Ga2Ir2Sc (I4/mmm, tetragonal) was studied in AM05+U, where its density of states within about 0.2 eV of the Fermi level equals 0.537 states/eV per atom.
Within GW (G0W0@PBEsol), B2 GaCo (Pm-3m, cubic) (+3% biaxial strain parallel to (111)) is found to have a density of states within about 0.2 eV of the Fermi level of 0.749 states/eV per atom and a mean Fermi velocity of 2.158 10⁵ m/s.
Within DFT (r2SCAN), ScCd2Ge (P4/mmm, tetragonal) is found to have a density of states within about 0.2 eV of the Fermi level of 0.357 states/eV per atom, a Drude plasma energy (mean over directions) of 5.735 eV, a Drude plasma energy (in the basal plane) of 5.934 eV, a Drude plasma energy (along c) of 5.313 eV, a resistivity times mean free path, ρλ (mean over directions) of 13.45 10⁻¹⁶ Ω m² and a resistivity times mean free path, ρλ (in the basal plane) of 12.76 10⁻¹⁶ Ω m².
NbPt3 (P63/mmc) was studied in SCAN, where its density of states within about 0.2 eV of the Fermi level equals 0.632 states/eV per atom.
Sc3GeO (Pm-3m, cubic) (in the Sc3SnO lattice) was studied in DFT (r2SCAN), where its density of states within about 0.2 eV of the Fermi level equals 0.995 states/eV per atom, its Drude plasma energy (mean over directions) equals 4.465 eV and its resistivity times mean free path, ρλ (mean over directions) equals 9.150 10⁻¹⁶ Ω m².
TaPt2 (Immm) (+1.2% shear strain between [100] and [010]) was studied in DFT-PBEsol, where its density of states within about 0.2 eV of the Fermi level equals 0.507 states/eV per atom, its mean Fermi velocity equals 6.217 10⁵ m/s, its energy relative to the unstrained cell equals 1.143 meV/atom and its shear stress equals 1.968 GPa.
Within DFT (r2SCAN), ScAlSn (Cmcm) is found to have a density of states within about 0.2 eV of the Fermi level of 0.379 states/eV per atom, a Drude plasma energy (mean over directions) of 4.046 eV and a resistivity times mean free path, ρλ (mean over directions) of 19.11 10⁻¹⁶ Ω m².
Within DFT-PBEsol, In2Ti3Al3 (Amm2, orthorhombic) (in the Mg3Ti3In2 lattice) is found to have a density of states within about 0.2 eV of the Fermi level of 0.829 states/eV per atom, a spin polarisation near the Fermi level of -3.75 % and a largest spin moment on one atom of 0.281 μB.
Within optB86b-vdW, La2Au3Ag (Pmm2) is found to have a density of states within about 0.2 eV of the Fermi level of 0.799 states/eV per atom.
Within hybrid DFT (HSE06), vanadium aluminium carbide MAX phase (P63/mmc, hexagonal) (-1.5% (11-20) biaxial strain, out-of-plane dimension fixed) is found to have a density of states within about 0.2 eV of the Fermi level of 0.397 states/eV per atom, an energy relative to the unstrained cell of 8.174 meV/atom and a mean in-plane stress, positive in tension of -7.804 GPa.
Within hybrid DFT (HSE06), TaPd3 (Pmmn) is found to have a density of states within about 0.2 eV of the Fermi level of 0.378 states/eV per atom, a shear modulus (Hill average) of 76.99 GPa, a Young's modulus (Hill average) of 207.3 GPa, a Poisson's ratio (Hill average) of 0.346, a longitudinal speed of sound in a polycrystal of 4.891 km/s and a transverse speed of sound in a polycrystal of 2.370 km/s.
ordered Hf0.75Zr0.25C (P-6m2, hexagonal) was studied in HSE12+SOC, where its density of states within about 0.2 eV of the Fermi level equals 0.138 states/eV per atom.